First-principles data

When a single Cu atom adsorbed on Ru(101̄0) is calculated with DFT (PBEsol), the shortest distance to an Ru atom at the transition state of the lowest-barrier hop is 2.33 Å, the perpendicular height at the transition state for the most favourable hop, referenced to the clean surface's highest atom is 1.54 Å, the QTAIM (Bader) charge at the saddle point of the lowest-barrier hop is 0.06 e and the absolute Hirshfeld spin moment of the adatom at the saddle point of the easiest hop is 0.00 μB.